First-principles data

Task: estimate the r2SCAN meta-GGA result for BaTaRhO6 in P312.
Answer: bulk modulus 95 GPa

Q: What does SevenNet-0 (machine-learned potential) give for Cd7BeS6Se2 in P3m1?
A: The bulk modulus is 53 GPa.

Q: What does r2SCAN meta-GGA give for CaBr2 in Pnma?
A: The bulk modulus is 14 GPa.

Task: estimate the GGA-PBEsol result for Cs2PtBi2 in Cmcm.
Answer: bulk modulus 14 GPa